Computed values

crystal & case & method & remark & result \\
\hline
clean ZnO(10-10) surface (wurtzite, B4) & reaction SiMe3(NMe2) → SiMe3* + NMe2* (dissociative adsorption), in-plane supercell area 1.34 nm² & r2SCAN+rVV10 & - & d(Si–O) at the TS (bond formed) 2.10 Å; d(N–Zn) at the TS (bond formed) 1.99 Å; d(Si–N) at the TS (bond cleaved) 1.94 Å; minimum possible magnitude of the imaginary frequency at the saddle point 82 cm-1 \\
surface reaction Mo(NH3)Cl(ads) → MoCl(ads) + NH3(ads) on Mo/N-terminated β-Mo2N(001) & - & RPBE//rev-vdW-DF2 & this method puts whole depositions too far uphill; the program warned about an electronic state & ΔEr (each adsorbed species calculated separately) -0.19 eV \\
wurtzite GaN co-doped with Ca (33.3% of cation sites) and Ta (16.7% of cation sites) & no applied stress, one SQS realization with cell contents Ga24Ca16Ta8N48 & DFT-LDA & not checked against measurements & static dielectric constant perpendicular to c at fixed strain 13.53; ε∥(0) for E ∥ c at fixed strain 15.06 \\
amorphous SiO2 with 4.1 OH/nm² & reaction O-H* + MoCl5 → O-MoCl4* + HCl at a full inhibitor layer of trimethoxy(phenyl)silane (bound by SiPh(OMe)3 + H* → SiC8H11O2* + CH4O; 2.1 per nm²), in-plane cell area 1.45 nm² & rev-vdW-DF2//r2SCAN+rVV10 & not checked against measurements; one patch of a glass that a learned potential made; the slab has a lower form & overall energy change of reaction from isolated reactants to isolated products 0.53 eV \\
a-In–Ga–Zn–O with cation ratio In:Ga:Zn = 2:3:1 & In atom (neighbours O at 2.11, 2.11, 2.13, 2.21, 2.24 and 2.39 Å; nearest metal Ga at 2.87 Å; 4.83 Å from the defect) at an O vacancy (charge +1; the missing O was bonded to 2 In and 2 Ga; nearest metals In at 2.0 Å, In at 2.4 Å, Ga at 2.4 Å, Ga at 2.7 Å and Zn at 3.1 Å) & DFT (r2SCAN) & a learned potential made the glass; it may ionize in a larger cell; this form is never the stable one in HSE06 & s-channel spin population in the atom's projector augmented-wave sphere 0.004 electrons; atomic p spin population (PAW sphere) 0.000 electrons; d-projected spin population within the atomic PAW sphere 0.000 electrons \\
slab model of the tetragonal ZrO2 (101) surface (P42/nmc, free-standing, 5 cation layers) & H2O adsorbed on both surfaces at 6 per 45 Å² each, indexed to lattice parameters 3.6, 3.6 and 5.2 Å & one-shot HSE06 on r2SCAN+rVV10 orbitals and geometries & not checked against measurements; some molecules are loosely bound and turn easily; sensitive to the arrangement of H; the k-mesh can miss a band edge & energy from the valence band maximum to the vacuum level (average of both surfaces) 6.58 eV; mean of the top- and bottom-surface EAs 0.74 eV; calculated electronic band gap (counting any surface states) 5.84 eV \\
N(CH3)2 adsorbed on the (010) surface of ScSi with mixed Sc/Si termination (lattice parameters c < a < b) & - & r2SCAN+rVV10//rev-vdW-DF2 & the same calculation in rev-vdW-DF2 missed its lab check & formation energy taking CH4(g), NH3(g) and H2(g) as reference states 0.93 eV \\
YAG (Y3Al5O12) & substitutional B on the Al site (B_{Al}), at the 24d position, 4 × O at ⟨d⟩ = 1.77 Å & hybrid DFT (HSE06) & a charge may not be stable; the carriers may be the host's own; the host's gap may be too narrow & (+2/+1) double donor level above the valence band 0.81 eV; (+2/+1) double donor level below the conduction band 5.49 eV \\
Si(001)-(2×1):H with rebonded SB steps & reaction H* + H* → H2(g) (recombinative desorption) at two neighbouring rebonded atoms at a step's foot (Si-H and Ge-H), in-plane supercell area 4.73 nm² & rev-vdW-DF2//r2SCAN+rVV10 & not checked against measurements & reaction energy to the separated products 1.87 eV; E_rxn, adsorbed final state, no desorption 1.79 eV; product desorption energy 0.08 eV \\
aqueous reaction in which a water molecule, assisted by HF, cleaves the Si-Cl bond of Si(OH)3-Cl & microsolvated by 3 additional H2O, c(etchant) = 1 mol/L, direct path without an adduct & DLPNO-CCSD(T)/CBS//B3LYP-D4 plus ωB97M-V/SMD solvation & this method missed its lab check & Gibbs free energy of the reactant complex relative to the separated reactants at 25 °C 30.6 kJ mol⁻¹; ΔG(25 °C) for separated reactants → TS (Si–Cl cleavage with Si–O formation and 2 H transfers) 58.1 kJ mol⁻¹; relative Gibbs energy of the post-reaction complex (25 °C, separated reactants as zero) -0.1 kJ mol⁻¹ \\
SiHCl3* on tetragonal MoSi2(110) (Mo/Si termination) & - & rev-vdW-DF2 & - & ZPE change on adsorption -0.04 eV; net QTAIM charge on the adsorbate -0.69 e; ΔΦ_ads at an area of 1.25 nm² per adsorbate 0.58 eV; ω_max of the adsorbate (harmonic) 1634 cm-1 \\
polar Pca2₁ Hf0.5Zr0.5O2 containing Sc on 6.25% of cation sites together with compensating O-site vacancies on 1.56% of O sites & lattice-matched to the polar phase's (001) plane under -3% biaxial strain, own minimum-energy orientation, cation disorder from a single Hf15Zr15Sc2O63 SQS & DFT (PBEsol) & not checked against measurements & minimum pseudocubic lattice parameter 4.883 Å; second-longest pseudocubic lattice parameter 5.076 Å; pseudocubic long-axis length 5.296 Å \\
amorphous HfO2 & reaction Hf-O + CH3OH → Hf-OCH3 + H-O of one molecule with one Hf-O bond, mean over 3 typical bonds & PBE0-D3(BJ) on r2SCAN+rVV10 geometries & the same calculation in r2SCAN+rVV10 missed its lab check on reaction energies; a learned potential made the glass; the search is unsure in glasses with a metal; many such bonds gave no path; at some sites the attacked bond doesn't fully break & energy change on reaction, starting from the free gas and the gas-free glass (negative when favoured) 3.04 eV \\
B3-type AlN with Y at 25% cation-site occupancy & no applied stress, one SQS realization with cell contents Al36Y12N48 & HSE06 on r2SCAN+rVV10 geometries & this method missed its lab check & calculated electronic band gap (counting any defect levels) 3.88 eV \\
Al(CH3)3I(ads) → Al(CH3)2I(ads) + CH3(ads) on Al3Ti(110) with Al termination & - & harmonic transition-state theory on optB88-vdW//rev-vdW-DF2 & the same calculation in rev-vdW-DF2 missed its lab check on barriers; an adsorbate has partly split; only an estimate, as no saddle converged & log₁₀(k_−1/s⁻¹), reverse step, per site with θ = 1 for each reacting adsorbate, T = 300 °C 7.1 \\
gas-phase reaction PhMe → cyclo[CCHCHCHCHCH] + CH3 & - & r2SCAN-D4//PBE0-D3(BJ) & not checked against measurements & molar reaction enthalpy at 298 K 396.4 kJ mol⁻¹ \\